Simulation summary

With r2SCAN+rVV10, we obtain for single H atom on free-standing 1L h-BN with a four-atom vacancy of one B plus its three first neighbours (remark: bonds of the sheet break open; only between two bound sites, not for getting free; leaving the opening costs more) a zero-point correction to the barrier to pass through the sheet from where it lands of -0.06 eV.